crystal & space group & case & theory & remark & result \\
\hline
monoclinic HfO2 & P21/c & C on O's site next to Lu on Hf's site, charge +2, spin 1/2, on the O site with 3 Hf at a mean 2.08 Å, about C1 symmetry, nucleus: O with 1 C at 1.37 Å, 1 Hf at 2.13 Å and 1 Lu at 2.28 Å, 1.37 Å from the atom with the most spin & HSE06 hybrid DFT & - & isotropic ¹⁷O hyperfine coupling a -14.2 MHz; axial ¹⁷O hyperfine coupling b (A∥ = a + 2b) -21.4 MHz; quadrupole coupling eQVzz/h of ¹⁷O -7.67 MHz; field-gradient asymmetry η 0.50; net spin on the atom (in its Voronoi cell) 0.121 electrons; net s spin on the atom (in its PAW sphere) 0.002 electrons \\
sapphire (Al$_2$O$_3$) & - & zirconium replacing aluminum neighboring hafnium replacing aluminum (Zr$_\text{Al}$–Hf$_\text{Al}$), charge +1, spin 1/2, about C3 symmetry, nucleus: O with 3 Al at 1.84 to 1.99 Å and 1 Zr at 2.02 Å, 2.02 Å from the atom with the most spin, mean of 3 alike & DD-PBE0 on HSE06 geometries & - & isotropic ¹⁷O hyperfine coupling a -2.54 MHz; axial ¹⁷O hyperfine coupling b (A∥ = a + 2b) -2.43 MHz; net spin on the atom (in its Voronoi cell) 0.022 electrons \\
baddeleyite (ZrO$_2$) & - & titanium replacing zirconium neighboring hafnium replacing zirconium (Ti$_\text{Zr}$–Hf$_\text{Zr}$), charge -2, spin 1, about C1 symmetry, nucleus: O with 2 Zr at 2.11 to 2.23 Å, 1 Hf at 2.15 Å and 1 Ti at 2.25 Å, 2.25 Å from the atom with the most spin & PBEsol on HSE06 geometries & - & isotropic ¹⁷O hyperfine coupling a 1.56 MHz; axial ¹⁷O hyperfine coupling b (A∥ = a + 2b) -1.59 MHz; quadrupole coupling eQVzz/h of ¹⁷O 0.45 MHz; net spin on the atom (in its Voronoi cell) 0.038 electrons \\
β-Ga$_2$O$_3$ & - & zinc replacing gallium neighboring calcium replacing gallium (Zn$_\text{Ga}$–Ca$_\text{Ga}$), charge -1, spin 1/2, on the Ga site with 4 O at a mean 1.84 Å and the Ga site with 6 O at a mean 2.00 Å, about C1 symmetry, nucleus: O with 1 Ga at 1.86 Å, 1 Zn at 1.97 Å and 1 Ca at 2.24 Å, with the most spin & DD-PBE0 on HSE06 geometries & - & isotropic ¹⁷O hyperfine coupling a -60.2 MHz; axial ¹⁷O hyperfine coupling b (A∥ = a + 2b) -125 MHz; quadrupole coupling eQVzz/h of ¹⁷O -13.0 MHz; net spin on the atom (in its Voronoi cell) 0.817 electrons \\
HfZrO4 & Pc & Mg on Hf's site next to W on Hf's site, polar orthorhombic phase, Hf and Zr in alternate (001) planes, charge +1, spin 1/2, about C1 symmetry, nucleus: O with 2 Zr at 2.04 to 2.12 Å and 1 Hf at 2.16 Å, 2.8 Å from the atom with the most spin & DD-PBE0 on HSE06 geometries & - & isotropic ¹⁷O hyperfine coupling a -5.10 MHz; axial ¹⁷O hyperfine coupling b (A∥ = a + 2b) -4.64 MHz; quadrupole coupling eQVzz/h of ¹⁷O 2.10 MHz; net spin on the atom (in its Voronoi cell) 0.024 electrons \\
α-quartz GeO$_2$ & P3$_1$21 & sulfur replacing oxygen (S$_\text{O}$), charge +1, spin 1/2, about C1 symmetry, nucleus: O with 2 Ge at 1.75 to 1.76 Å, 2.94 Å from the atom with the most spin & DD-PBE0 on HSE06 geometries & a lower, rearranged state exists & isotropic ¹⁷O hyperfine coupling a -22.6 MHz; axial ¹⁷O hyperfine coupling b (A∥ = a + 2b) -5.38 MHz; quadrupole coupling eQVzz/h of ¹⁷O -7.30 MHz; net spin on the atom (in its Voronoi cell) 0.035 electrons \\
cubic Y$_2$O$_3$ & Ia$\bar{3}$ & zirconium replacing yttrium neighboring calcium replacing yttrium (Zr$_\text{Y}$–Ca$_\text{Y}$), charge +1, spin 1/2, on the Y site with 6 O at a mean 2.28 Å and the Y site with 6 O at a mean 2.28 Å, about C1 symmetry, nucleus: O with 4 Y at 2.25 to 2.34 Å, 2.85 Å from the atom with the most spin & DD-PBE0 on HSE06 geometries & - & isotropic ¹⁷O hyperfine coupling a -6.86 MHz; axial ¹⁷O hyperfine coupling b (A∥ = a + 2b) -9.39 MHz; quadrupole coupling eQVzz/h of ¹⁷O 0.85 MHz; net spin on the atom (in its Voronoi cell) 0.053 electrons \\